First-principles data

Within r²SCAN, Cu3Sn in Fm-3m (at the lattice parameters of Cu3Al) is found to have an average distance from each atom to its closest neighbor of 2.504 angstrom and a mean distance between the tin site and the 8 closest atoms of 2.504 angstrom.